Computed values

PET-OMat-S (machine-learned potential) gives Zn₃CdSeS₂Te (space group Pmm2, orthorhombic) a ΔH_mix relative to CdZn₃Se₃Te (Pmm2) and CdZn₃S₃Te (Pmm2) of 5.375 meV/atom.